Relaxed structures from a DFT study of C on S's site next to C on S's site in MoS2 (P63/mmc); 2H polytype, at the measured lattice

They can include metastable forms, forms that only their symmetry keeps from distorting, and reference structures, such as a clean host or a free molecule. Many lattices were held, and may come from another functional. Learned potentials proposed many of the starting structures, and made any amorphous part.

A supercell with the defect (2 C, 24 Mo and 46 S atoms), relaxed in r2SCAN:
72
Lattice="0 10.9777 0 9.507 -5.4889 0 -3.169 0 -12.324" pbc="T T T"
S 6.327 -1.838 -10.801
S -1.572 0.91 -10.786
S 1.594 0.914 -10.802
S 4.736 0.914 -10.802
S -0.003 3.662 -10.796
S 3.165 3.677 -10.785
S 6.333 3.663 -10.796
S -1.605 6.399 -10.786
S 1.574 6.417 -10.801
S 4.756 6.418 -10.801
S 0.003 9.14 -10.801
C 3.164 -1.833 -10.098
Mo 6.345 -3.665 -9.243
Mo 1.576 -0.915 -9.244
Mo 4.752 -0.916 -9.244
Mo 0.016 1.838 -9.244
Mo 3.164 1.836 -9.245
Mo 6.313 1.838 -9.244
Mo -1.592 4.555 -9.243
Mo 1.565 4.585 -9.243
Mo 4.763 4.586 -9.243
Mo -0.017 7.313 -9.243
Mo 3.163 7.31 -9.243
Mo -1.587 10.045 -9.244
C 3.165 -1.833 -8.389
S 6.327 -1.839 -7.685
S -1.571 0.91 -7.701
S 1.595 0.914 -7.686
S 4.735 0.914 -7.686
S -0.002 3.661 -7.691
S 3.165 3.676 -7.702
S 6.333 3.662 -7.691
S -1.605 6.399 -7.701
S 1.574 6.416 -7.685
S 4.756 6.417 -7.686
S 0.003 9.14 -7.685
S 6.338 -3.66 -4.637
S 1.59 -0.916 -4.635
S 4.749 -0.916 -4.637
S 7.924 -0.914 -4.636
S 0.002 1.831 -4.633
S 3.17 1.83 -4.634
S 6.338 1.831 -4.635
S 1.585 4.576 -4.633
S 4.754 4.576 -4.633
S 7.924 4.574 -4.634
S 0.002 7.32 -4.635
S 3.17 7.323 -4.633
Mo 7.923 -4.571 -3.082
Mo 3.172 -1.827 -3.075
Mo 6.339 -1.827 -3.087
Mo 1.586 0.916 -3.08
Mo 4.756 0.916 -3.081
Mo 7.924 0.917 -3.082
Mo 0 3.662 -3.08
Mo 3.17 3.662 -3.081
Mo 6.339 3.662 -3.08
Mo 1.586 6.407 -3.079
Mo 4.755 6.408 -3.08
Mo 0.002 9.151 -3.082
S 6.339 -3.652 -1.527
S 1.585 -0.913 -1.526
S 4.76 -0.914 -1.525
S 7.919 -0.914 -1.527
S 0 1.832 -1.527
S 3.171 1.832 -1.528
S 6.339 1.831 -1.528
S 1.584 4.576 -1.526
S 4.754 4.577 -1.527
S 7.923 4.577 -1.528
S -0.001 7.322 -1.528
S 3.17 7.321 -1.524

A supercell with the defect (2 C, 24 Mo and 46 S atoms), relaxed in HSE06:
72
Lattice="0 10.9777 0 9.507 -5.4889 0 -3.169 0 -12.324" pbc="T T T"
S 6.328 -1.841 -10.786
S -1.57 0.908 -10.771
S 1.594 0.916 -10.786
S 4.735 0.915 -10.786
S -0.003 3.662 -10.781
S 3.165 3.677 -10.77
S 6.332 3.662 -10.78
S -1.608 6.397 -10.771
S 1.571 6.415 -10.785
S 4.757 6.416 -10.785
S 0 9.137 -10.786
C 3.164 -1.834 -10.096
Mo 6.347 -3.667 -9.244
Mo 1.582 -0.919 -9.245
Mo 4.746 -0.92 -9.245
Mo 0.016 1.837 -9.245
Mo 3.164 1.836 -9.245
Mo 6.312 1.837 -9.245
Mo -1.593 4.554 -9.245
Mo 1.565 4.585 -9.244
Mo 4.763 4.586 -9.244
Mo -0.02 7.311 -9.244
Mo 3.163 7.316 -9.244
Mo -1.587 10.043 -9.245
C 3.164 -1.834 -8.393
S 6.328 -1.841 -7.703
S -1.57 0.908 -7.718
S 1.594 0.915 -7.704
S 4.735 0.915 -7.704
S -0.003 3.661 -7.709
S 3.165 3.676 -7.719
S 6.332 3.661 -7.709
S -1.608 6.396 -7.718
S 1.571 6.414 -7.703
S 4.757 6.415 -7.704
S 0 9.137 -7.703
S 6.338 -3.658 -4.62
S 1.59 -0.914 -4.617
S 4.75 -0.914 -4.619
S 7.925 -0.913 -4.619
S 0.002 1.832 -4.616
S 3.17 1.831 -4.617
S 6.339 1.832 -4.617
S 1.585 4.577 -4.616
S 4.755 4.577 -4.616
S 7.924 4.575 -4.617
S 0.003 7.321 -4.618
S 3.17 7.324 -4.616
Mo 7.923 -4.57 -3.081
Mo 3.172 -1.826 -3.075
Mo 6.34 -1.826 -3.085
Mo 1.586 0.917 -3.079
Mo 4.756 0.917 -3.08
Mo 7.925 0.918 -3.081
Mo 0.001 3.663 -3.079
Mo 3.171 3.663 -3.08
Mo 6.34 3.662 -3.079
Mo 1.587 6.408 -3.078
Mo 4.756 6.408 -3.079
Mo 0.003 9.151 -3.081
S 6.34 -3.651 -1.543
S 1.585 -0.912 -1.541
S 4.76 -0.912 -1.541
S 7.92 -0.913 -1.543
S 0 1.833 -1.542
S 3.172 1.833 -1.543
S 6.34 1.832 -1.543
S 1.585 4.577 -1.542
S 4.755 4.578 -1.543
S 7.924 4.578 -1.544
S 0 7.323 -1.543
S 3.171 7.322 -1.539

A supercell with the defect (2 C, 24 Mo and 46 S atoms), relaxed in PBEsol:
72
Lattice="0 10.9777 0 9.507 -5.4889 0 -3.169 0 -12.324" pbc="T T T"
S 6.331 -1.841 -10.798
S -1.574 0.908 -10.783
S 1.59 0.914 -10.799
S 4.737 0.914 -10.799
S -0.004 3.659 -10.795
S 3.164 3.673 -10.782
S 6.331 3.66 -10.795
S -1.605 6.396 -10.783
S 1.571 6.41 -10.798
S 4.756 6.411 -10.798
S -0.003 9.138 -10.798
C 3.163 -1.836 -10.091
Mo 6.343 -3.668 -9.244
Mo 1.568 -0.915 -9.245
Mo 4.758 -0.916 -9.245
Mo 0.013 1.835 -9.245
Mo 3.163 1.833 -9.245
Mo 6.312 1.835 -9.245
Mo -1.591 4.552 -9.244
Mo 1.562 4.581 -9.244
Mo 4.763 4.581 -9.244
Mo -0.017 7.31 -9.244
Mo 3.162 7.299 -9.243
Mo -1.591 10.042 -9.244
C 3.163 -1.837 -8.398
S 6.33 -1.841 -7.689
S -1.573 0.907 -7.705
S 1.591 0.914 -7.691
S 4.737 0.913 -7.691
S -0.003 3.658 -7.693
S 3.164 3.672 -7.707
S 6.331 3.658 -7.694
S -1.606 6.396 -7.705
S 1.571 6.409 -7.689
S 4.756 6.41 -7.69
S -0.003 9.138 -7.689
S 6.338 -3.657 -4.634
S 1.59 -0.912 -4.628
S 4.751 -0.911 -4.631
S 7.926 -0.911 -4.634
S 0.004 1.833 -4.63
S 3.171 1.832 -4.63
S 6.339 1.834 -4.631
S 1.586 4.58 -4.629
S 4.756 4.579 -4.629
S 7.925 4.576 -4.631
S 0.005 7.324 -4.631
S 3.17 7.325 -4.627
Mo 7.924 -4.568 -3.083
Mo 3.173 -1.824 -3.074
Mo 6.341 -1.824 -3.087
Mo 1.587 0.92 -3.078
Mo 4.757 0.92 -3.08
Mo 7.926 0.921 -3.083
Mo 0.002 3.665 -3.081
Mo 3.171 3.665 -3.08
Mo 6.341 3.665 -3.08
Mo 1.588 6.41 -3.077
Mo 4.757 6.41 -3.079
Mo 0.003 9.154 -3.08
S 6.341 -3.65 -1.532
S 1.586 -0.909 -1.527
S 4.761 -0.909 -1.53
S 7.922 -0.909 -1.533
S 0 1.836 -1.53
S 3.173 1.836 -1.53
S 6.341 1.834 -1.531
S 1.585 4.578 -1.529
S 4.755 4.58 -1.53
S 7.924 4.581 -1.531
S 0 7.324 -1.53
S 3.173 7.324 -1.525

A supercell with the defect (2 C, 24 Mo and 46 S atoms), relaxed in RPBE:
72
Lattice="0 10.9777 0 9.507 -5.4889 0 -3.169 0 -12.324" pbc="T T T"
S 6.328 -1.842 -10.815
S -1.572 0.907 -10.799
S 1.594 0.912 -10.815
S 4.736 0.912 -10.815
S -0.003 3.659 -10.809
S 3.165 3.674 -10.798
S 6.333 3.66 -10.809
S -1.605 6.395 -10.799
S 1.572 6.413 -10.815
S 4.757 6.414 -10.814
S 0.001 9.136 -10.815
C 3.164 -1.837 -10.11
Mo 6.345 -3.669 -9.243
Mo 1.573 -0.917 -9.244
Mo 4.756 -0.918 -9.244
Mo 0.016 1.834 -9.244
Mo 3.164 1.833 -9.245
Mo 6.313 1.834 -9.244
Mo -1.592 4.552 -9.244
Mo 1.564 4.582 -9.243
Mo 4.764 4.583 -9.243
Mo -0.017 7.309 -9.243
Mo 3.163 7.302 -9.243
Mo -1.587 10.041 -9.244
C 3.165 -1.838 -8.378
S 6.328 -1.843 -7.672
S -1.571 0.906 -7.688
S 1.594 0.912 -7.673
S 4.735 0.911 -7.673
S -0.003 3.658 -7.678
S 3.165 3.673 -7.689
S 6.333 3.658 -7.678
S -1.606 6.395 -7.688
S 1.573 6.412 -7.672
S 4.757 6.413 -7.673
S 0.002 9.136 -7.672
S 4.75 -0.912 -4.651
S 6.338 -3.655 -4.649
S 1.591 -0.913 -4.65
S 7.924 -0.911 -4.648
S 0.001 1.834 -4.646
S 3.17 1.833 -4.647
S 6.339 1.834 -4.647
S 1.584 4.579 -4.645
S 4.755 4.579 -4.646
S 7.924 4.578 -4.647
S 0.002 7.323 -4.648
S 3.17 7.328 -4.648
Mo 7.922 -4.567 -3.081
Mo 3.173 -1.823 -3.076
Mo 6.339 -1.823 -3.085
Mo 1.586 0.919 -3.081
Mo 4.756 0.919 -3.081
Mo 7.924 0.92 -3.081
Mo 0 3.666 -3.079
Mo 3.17 3.665 -3.081
Mo 6.34 3.665 -3.08
Mo 1.587 6.411 -3.08
Mo 4.755 6.412 -3.08
Mo 0.003 9.154 -3.082
S 6.339 -3.647 -1.512
S 1.585 -0.909 -1.514
S 4.76 -0.911 -1.511
S 7.918 -0.911 -1.512
S 0 1.836 -1.514
S 3.171 1.835 -1.516
S 6.339 1.834 -1.514
S 1.585 4.58 -1.514
S 4.754 4.581 -1.515
S 7.924 4.581 -1.516
S 0 7.325 -1.515
S 3.171 7.325 -1.512
